Simulation summary

HSE06 ΔSCF on r2SCAN+rVV10 geometries gives a surface Al atom (bonded to H and 3 O; 0.6 Å above the adsorbate-free surface's top heavy atom) beside reacted AlHMe2 (split into CH3Al (on O), H (on Al) and CH3 (on Al)) on clean (0001) face of Al2O3 in the alpha phase (at a coverage of 0.73/nm²) (remark: its lab check passed, but had no case like this; other products may be lower) a core-level Al 2p3/2 binding-energy shift (relative to the substrate's own line) of -0.83 eV.